Computed values

Q: What does r²SCAN+rVV10 give for a surface Ta atom (bonded to 5 N, and to S of the adsorbate; 0.1 Å below the adsorbate-free surface's top heavy atom) beside reacted SF4 (split into S (on Ta) and 4 × F (on Ta)) on uncovered, distorted (100) face of TaN in its cubic phase (coverage 0.65 × 10¹⁴ cm⁻²) (remark: the thin slab distorts; the surface is metastable, as it has a lower form; other products may be lower)?
A: The min. Ta-N bond distance is 2.17 Å, the d_max(Ta–N) is 2.69 Å and the r(Ta_surf–S_ads) is 2.15 Å.